DFT results

Compound, Space group, Method, Frequency of the lowest Γ-point optical mode (negative values denote imaginary frequencies) [1/cm]
NbVN2, P3m1, PET-MAD-S 1.6 (machine-learned potential), 112.0